First-principles data

1. an N vacancy with added F near the interface of HfO2 on GaN(0001), 1.5 Å into the GaN from interface 1, the Ga face, (0001), of GaN against HfO2: r2SCAN (remark: one site in one model; includes a wider rearrangement of the stack; its depth differs with its charge; not checked against measurements) binding energy (positive if bound) relative to a free F atom (charge 0 before and after) 5.44 eV